Simulation summary

monoclinic HfO2 (space group P21/c), interstitial Ta, net spin 0 μB at charge +1 and 1 μB at charge 0 / r2SCAN meta-GGA (remark: the host also self-traps holes; from an extrapolated curve; such barriers missed their lab check, and real ones can be far lower) / Marcus capture barrier (hole capture at charge 0): 2.05 eV
diamond cubic Si (space group Fd-3m), interstitial As, net spin 0 μB at charge +1 and 1 μB at charge 0 / r2SCAN meta-GGA (remark: one vibration describes it poorly; such barriers missed their lab check, and real ones can be far lower) / Marcus capture barrier (electron capture at charge +1): 0.14 eV / classical capture barrier from the configuration-coordinate curves (hole capture at charge 0): 0.04 eV / Marcus capture barrier (hole capture at charge 0): 0.02 eV